First-principles data

r²SCAN run on MgZnZr2Bi2 (No. 74) finished: density ρ = 8.057 g/cm³, ⟨dNN⟩ = 2.954 Å, lattice parameter a = 6.209 Å, unit-cell edge length b = 6.223 Å, unit-cell parameter c = 14.72 Å, average bond length from Mg to its 9 closest atoms = 3.113 Å
r²SCAN run on HfNiCuIn (F-43m) finished: density ρ = 11.15 g/cm³, ⟨dNN⟩ = 2.719 Å, lattice parameter a = 6.280 Å, average nearest-neighbor distance at the 8-coordinate Ni site = 2.719 Å